Simulation summary

| Formula | Space group | Functional | Eg^dir − Eg (DD-r2SCANH) [eV] |
|---|---|---|---|
| Cd3 In2 S6 | #146 | DD-r2SCANH with spin-orbit coupling | 0.01 |